Simulation summary

compound  system  theory  remark  ionization energy of occupied level 18, counted from the highest, degenerate levels grouped [eV]  ionization energy of occupied level 19, counted from the highest, degenerate levels grouped [eV]  ionization energy of occupied level 20, counted from the highest, degenerate levels grouped [eV]  ionization energy of occupied level 21, counted from the highest, degenerate levels grouped [eV]  ionization energy of occupied level 22, counted from the highest, degenerate levels grouped [eV]  ionization energy of occupied level 23, counted from the highest, degenerate levels grouped [eV]
gaseous S(OtBu)2  name: bis(tert-butoxo)sulfur  G0W0@ωB97X-D3(BJ)//ωB97X-D3(BJ)  not checked against measurements  21.4  22.5  25.2  25.5  31.0  32.2